Simulation summary

r²SCAN with HSE06 band edges run on tungsten trioxide (WO3) (space group No. 14), iron interstitial (remark: a lower state may be missing; a charge may not be stable) finished: zero-phonon transition energy for electron capture by the q = +4 defect = 2.26 eV, reorganisation energy λ for electron capture by a centre of charge +4 = 1.80 eV
ωB97X-D3(BJ) run on transition state for the protolysis reaction Zn(C2H5)2 + (CH3)3CNH2 → Zn((CH3)3CNH)(C2H5) + C2H6 in the gas phase, singlet pathway finished: r(H–C) for the bond being formed = 1.47 Å, Mayer bond order of the forming H-C bond = 0.46
r²SCAN+rVV10 run on α-cristobalite SiO2(101) surface with a single-silanol density of 4.9 nm⁻², reaction O-VOCl2* + H → O-VOCl* + HCl (ligand's removal by a hydrogen atom; following O-H* + VOCl3 → O-VOCl2* + HCl; the grafted V is bonded to one O of the surface), periodic surface cell, 1.63 nm² finished: zero-point vibrational energy (ZPVE) correction to the barrier height, measured from the adsorbed state = -0.01 eV, zero-point energy correction to the transition-state energy relative to the separated reactants = 0.01 eV, change in the pre-reaction adsorption energy on including ZPE = 0.02 eV, ZPE correction to the reaction energy, separated reactants → separated products = 0.14 eV
LAK ΔSCF on r²SCAN geometries run on amorphous Ga-Zn oxide (Ga:Zn = 1:5), Zn atom (neighbours O at 1.92, 1.97 and 2.07 Å; H at 1.61 Å; nearest metal Zn at 2.76 Å; 1.61 Å from the defect) at interstitial H (charge -1; as H on metal; nearest metals Zn at 1.6 Å, Zn at 1.7 Å, Zn at 2.7 Å, Zn at 2.9 Å and Zn at 3.0 Å) (remark: not checked against measurements; a learned potential made the glass; usually not the lowest form at this charge; includes a lasting rearrangement of the glass; without the cell's charged background, about 0.2 eV higher per unit of positive charge) finished: Zn 2p core-level binding energy shift relative to the Zn average in the defect-free film = 0.35 eV
DFT (LDA) run on Sr-doped polar orthorhombic Hf0.5Zr0.5O2 (Pca2₁) with Sr on 3.12% of cation sites and charge-compensating vacancies on 1.56% of O sites, -1% biaxially strained (111) film, disorder represented by a single Zr16Hf15SrO63 SQS, concerted polarization flip along the tetragonal pathway (remark: not checked against measurements) finished: switching barrier E_b = 55.9 meV per formula unit, energy of the switched state relative to the initial state, with the dopant sites unchanged = 33.7 meV per formula unit, ½ΔP on switching, c-axis component = 53.0 μC/cm²
DFT (PBEsol) run on wurtzite ZnO with Cd on 8.33% of the cation sites, (0001) film at -3% biaxial strain, one quasi-random Zn44Cd4O48 cell (remark: not checked against measurements) finished: cell length a = 3.162 Å, c lattice parameter = 5.413 Å
HISS run on cubic Y2O3 (space group Ia-3), Sn on Y's site, on the Y site with 6 O neighbours at a mean 2.28 Å, net spin 1 μB at charge -2 and 0 μB at charge -3 (remark: one charge is never the lowest (negative U); such barriers missed their lab check, and real ones can be far lower) finished: classical activation energy for electron capture at charge -2, from the CC diagram = 0.06 eV, ΔE_b for e⁻ capture (Marcus), initial charge state -2 = 0.06 eV
DFT (r2SCAN) run on amorphous GaZnO_x (Ga/Zn = 1/2), O atom (bonded to 2 Ga and 2 Zn; 2.83 Å from the defect) at interstitial H (charge +1; as a hydroxyl; nearest metals Ga at 2.2 Å, Ga at 2.4 Å, Zn at 2.5 Å, Zn at 2.7 Å and Zn at 2.9 Å) (remark: not checked against measurements; a learned potential made the glass; without the cell's charged background, about 0.2 eV higher per unit of positive charge; with the core hole its sign may differ) finished: O 1s binding energy shift in the initial-state approximation, relative to the O mean in the pristine film = 0.82 eV, O 1s binding energy shift without final-state effects, relative to the same atom in the absence of the defect = 0.01 eV
TASK run on N on O's site near the interface of amorphous SiO2 on amorphous InGaZnO4 (model 2), a-InGaZnO4 side of interface 1, d = 3.5 Å (remark: one site in one model; includes a wider rearrangement of the stack; an unsure charge correction; the same calculation in HSE06 missed its lab check) finished: ε(+5/-1) − E_VBM, a-InGaZnO4 = 1.25 eV
RPBE on rescaled r²SCAN geometries run on molybdenum (Mo) (space group No. 229), H-O pair (interstitial H and interstitial O), 3.17 Å pair in a 108-site cell, first shells of 4 Mo for H and 5 Mo for O, 1 host atom common to both (remark: not checked against measurements) finished: binding energy E_b (positive values indicate an attractive interaction) = 0.083 eV
HSE06 ΔSCF run on SiO2/4H-SiC (polar faces, model 3), Si atom (bonded to 1 H at 1.79 Å and 4 C at 1.89 to 1.93 Å; bonded to the added H; 6.4 Å into the 4H-SiC from the interface at the C face (000-1) of 4H-SiC) at interstitial H (charge -1; 7.0 Å into the 4H-SiC from the interface at the C face (000-1) of 4H-SiC) in a stack (remark: atoms' shifts narrowly missed their lab check; one small model of the interface; the frozen core made Si's shifts 12% too large in test molecules) finished: Si 2p CLS vs. the same atom with the defect absent = -0.54 eV
HSE06-D3(BJ) on r²SCAN+rVV10 geometries run on two MoSSe layers in AbA AbA stacking, the top one S-Mo-Se and the bottom one Se-Mo-S from below, in-plane lattice strained -4% along both axes, site letters run upward, cations lowercase and anions uppercase (remark: not checked against measurements; sensitive to the layer spacing, which this method didn't relax) finished: E − E(AbA BcB) = 116.12 meV per unit cell